Calculated properties

Compound; Space group; Functional; Mean atomic volume [Å³ per atom]
orthorhombic ErP5O14; -; r2SCAN; 12.3
tetragonal Ca1 Co2 O12 Si3 Y2; I41/acd; r2SCAN+U; 11.1